Calculations on In at the Sn position in Ir2 La1 Sb1 Sn1 (space group Cmme, no. 67) (substitution level 1/6) with optB88-vdW (remark: doubtful: it includes the strain energy of another functional's geometry) yield a substitution energy of -0.1 eV.
Calculations on Al at the Ni position in As1 Ge1 Ni1 Zr1 (space group P4/nmm, no. 129) (substitution level 1/8) with PET-OMat-S (machine-learned potential) yield a substitution energy of 0.2 eV.
With GGA-PBEsol, we obtain for Ti at the Cu position in chalcopyrite copper aluminum diselenide (substitution level 1/10) (remark: doubtful) a substitution energy of 1.1 eV.
With HSE, we obtain for W at the vanadium position in Ir6 Rh1 V1 (space group P4/mmm, no. 123) (substitution level 1/4) a substitution energy of 0.7 eV.
Calculations on La at the Sc position in Ag1 Sc1 Zn2 (space group Fm3̄m, no. 225) (substitution level 1/8) with SOGGA11 yield a substitution energy of 0.3 eV.
With r²SCAN, we obtain for In at the vanadium position (site 3 of 3) in V₅S₈ (pentavanadium octasulfide) (space group C2/m, no. 12) (substitution level 1/10) a substitution energy of 1.5 eV.
Calculations on Cu at the Au position in Au1 Co2 Hf5 (space group I4/mcm, no. 140) (substitution level 1/4) with GGA-PBEsol yield a substitution energy of 1.1 eV.
With r²SCAN, we obtain for Sb substituting for Fe in Co2FeAl (space group Fm-3m) (1 in 8) a substitution energy of 1.4 eV.